Computed values

the gas-phase dissociative electron attachment e⁻ + SnF2Cl2 → SnF2Cl⁻ + Cl | r2SCAN-D4//ωB97X-D3(BJ) (remark: not checked against measurements) | thermochemical threshold energy at 0 K: -0.49 eV
gas-phase dissociative ionization e⁻ + Sn(O)Me → SnO⁺ + CH3 + 2 e⁻ | B2GP-PLYP-D3(BJ)//ωB97X-D3(BJ) (remark: not checked against measurements) | thermochemical threshold energy at 0 K: 9.96 eV
the gas-phase dissociative ionization e⁻ + Se(SiMe3)F → SeF⁺ + SiMe3 + 2 e⁻ | B2GP-PLYP-D3(BJ)//ωB97X-D3(BJ) (remark: not checked against measurements) | thermochemical threshold energy at 0 K: 13.08 eV
gas-phase dissociative ionization e⁻ + 2-C5F8 → CF3CF2CCCF2⁺ + F + 2 e⁻, parent molecule: octafluoro-2-pentyne | ωB97M-V//ωB97X-D3(BJ) | thermochemical threshold energy at 0 K: 13.44 eV